Simulation summary

| crystal | system | method | remark | ⁷¹Ga NMR quadrupolar coupling parameter C_Q [MHz] |
|---|---|---|---|---|
| non-crystalline InGaZnO<sub>4</sub> | Ga atom (bonded to 4 O at 1.84 to 1.88 Å), defect-free, quenched sample 3 | r²SCAN with semicore states | such values missed their lab check; a learned potential made the glass | -16.2 |